## Fe8Zn in I4/mmm, (110) slab, 11.9 Å slab
hybrid DFT (HSE06) results
near-Fermi-level density of states (DOS, window half-width ≈ 0.2 eV): 0.422 states/eV per atom
spin polarization P close to the Fermi level: -35.50 %
largest local spin magnetic moment μ_spin: 3.219 μB

## LaFeIn5 in P4/mmm
DFT-PBEsol results
remark: not the ground state
near-Fermi-level density of states (DOS, window half-width ≈ 0.4 eV): 0.702 states/eV per atom
spin polarization P close to the Fermi level: -39.75 %
largest local spin magnetic moment μ_spin: 1.454 μB

## NbPd8, (100) film, about 8 Å thick ({110} on the underlying cubic axes), with Pt for the outermost Pd
hybrid DFT (HSE06) results
calculated band-gap energy: 0.00 eV

## WRu2 in I41/amd
MACE-MPA-0 (machine-learned potential) results
remark: without LO-TO splitting
top zone-centre optical mode: 188 cm⁻¹